Simulation summary

[derived from HSE06 and from r2SCAN's bands fitted to HSE06's (with spin-orbit coupling)] Be4ZnSe5 (space group R3m), temperature: 300, bands: hse06, carriers: holes, doping: 19: computed band-gap energy (incl. SOC) = 2.90 eV
[r2SCAN's bands with HSE06's correction to the gap (with spin-orbit coupling)] BiAuCs2 (space group Cmcm), temperature: 600, carriers: electrons, doping: 19: computed band-gap energy (incl. SOC) = 1.48 eV
[r2SCAN's bands with HSE06's correction to the gap (with spin-orbit coupling)] AgNa2Sb (space group Cmcm): computed band-gap energy (incl. SOC) = 1.02 eV
[derived from HSE06 and from r2SCAN's bands with HSE06's correction to the gap (with spin-orbit coupling)] NdCsO2 (space group P63/mmc) (remark: 4f levels left out): computed band-gap energy (incl. SOC) = 4.17 eV
[r2SCAN's bands with HSE06's correction to the gap (with spin-orbit coupling)] AgLuSe2 (space group P-3m1), temperature: 300, carriers: holes, doping: 19: computed band-gap energy (incl. SOC) = 1.84 eV
[HSE] Ca7Mg5Te4O24 (space group R3): computed band-gap energy (incl. SOC) = 5.05 eV
[r2SCAN's bands with HSE06's correction to the gap (with spin-orbit coupling)] MgGa2Te4 (space group I-4), temperature: 300, carriers: electrons, doping: 19: computed band-gap energy (incl. SOC) = 1.91 eV
[HSE06 (with r2SCAN's spin-orbit coupling added)] Sr2AgPI2 (space group P63/mmc), gap: HSE06, wavelength: 589, thickness: 500: computed band-gap energy (incl. SOC) = 1.69 eV, computed Eg^dir − Eg (with SOC) = 0.00 eV